crystal; system; method; remark; ²⁹Si isotropic hyperfine coupling constant [MHz]; ²⁹Si anisotropic hyperfine parameter b (with A∥ = a + 2b) [MHz]
4H-CSi; vanadium-for-silicon substitution adjacent to a phosphorus-for-silicon substitution, 4H polytype, charge 0, spin 1, on the quasi-cubic site of Si and the quasi-cubic site of Si, about C1 symmetry, nucleus: Si with 4 C at 1.85 to 1.90 Å, 3.04 Å from the atom with the most spin; PBEsol on HSE06 geometries; the isotropic part lacks core polarization; -20.6; -0.66